DFT-LDA gives Sr$_{2}$TiMnO$_{6}$ (P4/mmm, #123) (remark: not the ground state) an elastic modulus C$_{44}$ of 122.7 GPa and a highest spin moment of any atom of 2.500 μB.
DFT-LDA gives In$_{2}$Ga$_{5}$As$_{2}$Sb$_{5}$ (Cm, #8) a theoretical E$_{g}$ of 0.0 eV.
GW (G0W0 from PBE) predicts that alpha-GeTe (R3m, #160) (-2% biaxial strain parallel to (0001)) (remark: doubtful: the gap is so narrow that the bands may be crossed or inverted) has a theoretical smallest direct gap of 0.401 eV.
MACE-MPA-0 (machine-learned potential) gives ordered Ba0.5Sr0.5HfO3 (P4/mmm) an average volume per atom of 15 Å³ per atom.
GGA-PBE predicts that Hf2SnSiO8 (I-4m2) has a CBM effective mass of 0.54 mₑ.
r²SCAN gives PbSi5N8 (R-3m) (+1.5% biaxial strain in the (0001) plane) an average volume per atom of 10 Å³ per atom.
GGA-PBE gives Ni$_{2}$SeO (P4/mmm, #123) (at 7.5 GPa) a near-Fermi-level density of states (DOS, window half-width ≈ 0.2 eV) of 0.811 states/eV per atom, a ⟨v$_{F}$⟩ of 4.472 10⁵ m/s, a spin polarization P close to the Fermi level of -15.33 % and a highest spin moment of any atom of 0.804 μB.
PBE+D4 gives Sb$_{2}$SSeI$_{2}$ (Pmn2$_{1}$, #31) (+2.4% [010] uniaxial strain) a CBM effective mass of 0.31 mₑ.
GGA-PBE predicts that a sheet of LaOBiS$_{2}$ has an electron affinity of 4.4 eV.
GGA-PBE predicts that D03 Fe$_{3}$Si has a lowest ω$_{opt}$(Γ) (< 0 if imaginary) of 256.3 1/cm.
PBE+D3(BJ) predicts that AgIn$_{2}$Sn$_{2}$ (I4mm, #107) (-1.5% biaxial strain parallel to (001)) has an average volume per atom of 24 Å³ per atom.
r²SCAN predicts that Mg2CdIn2SiO8 (Cm) (+1.6% biaxial strain in the (001) plane) has an orientationally averaged effective hole mass (harmonic average) of 2.407 mₑ, a strain energy per atom of 4.208 meV atom⁻¹ and a mean biaxial stress (tension positive) of 3.620 GPa.
GGA-PBEsol gives Sc3NbN4 (Pm-3m) (on the lattice of HfSc3N4) a mean nearest-neighbour (NN) spacing of 2.234 Å and a ⟨d$_{NN}$⟩ (Nb site, 6-fold coordination) of 2.234 Å.
GGA-PBEsol predicts that CuZrWO6 (P42nm) (-1% biaxial strain in the (110) plane) (remark: doubtful) has a magnetization M of 0.1 μ_B/atom.
GGA-PBEsol predicts that HfZrSe4 (Cmmm) has an energy relative to the R$\bar{3}$m phase of -116.6 meV atom⁻¹.
GGA-PBE predicts that SrMg$_{4}$Zr (P$\bar{6}$m2, #187) has a near-Fermi-level density of states (DOS, window half-width ≈ 0.4 eV) of 0.988 states/eV per atom.